Formula & Functional & Hirshfeld charge of Co in the first reactant [e] & Bond distance d(N–O) (reactant 2, reacting bond) [Å] & Second-reactant Mayer bond order for the N–O bond that undergoes reaction & Second reactant's Hirshfeld charge on the reaction-site nitrogen atom [e] \\
\hline
gas-phase oxygen atom transfer reaction Co(CH2CHCH2)(CO)2 + N2O → CoO(CH2CHCH2)(CO)2 + N2 & ωB97X-D3(BJ) & -0.01 & 1.18 & 1.74 & 0.22 \\